formula, system, method, remark, "Eb(F) referenced to F interstitial 5.2 Å inside a-La₂O₃, bound > 0, EF = midgap of a-La₂O₃ [eV]"
V_O–F complex near the a-La₂O₃/a-SiO₂ interface, 1.8 Å into the a-La₂O₃ from interface 1, r2SCAN meta-GGA, one site in one model; the defect moves or rebonds away from this site; a lower structure may be missing; includes a wider rearrangement of the stack; not checked against measurements, 0.10